Formula, Space group, Case, Functional, Remark, Zr-91 spin-dipolar hyperfine constant A_dip (A∥ = A_iso + 2A_dip) [MHz]
monoclinic ZrO2, P21/c, "S on O's site, charge +3, spin 1/2, on the O site with 3 Zr at a mean 2.09 Å, about C1 symmetry, nucleus: Zr with 7 O at 2.02 to 2.38 Å, 3.46 Å from the atom with the most spin", r2SCAN on HSE06 geometries, this charge is never the stable one; the isotropic part lacks core polarization; in a test radical the isotropic part was over 25% off the all-electron value, -1.81
HfZrO4, Pc, "Sb on Hf's site, polar orthorhombic phase, Hf and Zr in alternate (001) planes, charge 0, spin 1/2, about C1 symmetry, nucleus: Zr with 7 O at 2.05 to 2.31 Å, 3.6 Å from the atom with the most spin", HSE06, this charge is never the stable one; the isotropic part lacks core polarization, -0.26